First-principles data

K2ReF6 [P-3m1] by LDA -> max. atomic spin moment m$_s$ 2.415 μB
MnK$_2$GeF$_6$ [R$\bar{3}$], -1% biaxial strain in the (0001) plane by r²SCAN -> mean atomic volume 15.4 Å3/atom
SnAg$_2$MgS$_4$ [I$\bar{4}$2m] by r²SCAN -> calculated energy band gap 0.97 eV
SnPbS$_2$ [Amm2], +2% biaxial strain in the (001) plane, other dimensions held by r²SCAN+rVV10 -> average nearest-neighbor distance 2.620 Å, min. Sn–1NN distance 2.521 Å, distance from Sn to its farthest first-shell neighbor 2.521 Å